{"compound": "PtO2 (platinum dioxide)", "space_group": "P6_3mc", "method": "HSE06@PBE", "theoretical smallest direct gap [eV]": 3.440}
{"compound": "Mg3Zn2HgO6(100)", "space_group": "C2", "system": "thickness t = 9.8 Å", "method": "PBE0+D4", "theoretical smallest direct gap [eV]": 3.594}
{"compound": "CaCrO4", "space_group": "I41/amd", "system": "(110) surface, 10.4 Å film", "method": "B3LYP", "remark": "doubtful", "theoretical smallest direct gap [eV]": 3.856}
{"compound": "TaNbO5", "space_group": "P21/m", "system": "(010) surface, 5.7 Å film", "method": "HSE06@PBE", "theoretical smallest direct gap [eV]": 4.522}
{"compound": "CsBrF6 (cesium hexafluorobromate)", "space_group": "R-3", "method": "HSE06@PBE", "theoretical smallest direct gap [eV]": 5.343}
{"compound": "stibnite antimony trisulfide", "space_group": "Pnma", "method": "r2SCAN+rVV10", "theoretical smallest direct gap [eV]": 1.557, "measured": "smallest direct gap 1.72 eV (single crystal, direct, optical absorption)"}
{"compound": "Li2CdZnP2", "space_group": "R3m", "method": "PBE0@PBE", "theoretical smallest direct gap [eV]": 2.264}
{"compound": "MgZn2Se3", "space_group": "Imm2", "method": "PBE", "theoretical smallest direct gap [eV]": 1.714}